Simulation summary

Formula  Space group  Case  Functional  Remark  Result
BaTiO₃  Amm2, #38  strained +4.5% in shear between [010] and [100]  mTASK  doubtful  reciprocal of the direction-averaged inverse hole effective mass 1.461 m_e
SrTe₃  P4̄2₁m, #113  -  SevenNet-0 (machine-learned potential)  doubtful  bulk modulus B 29 GPa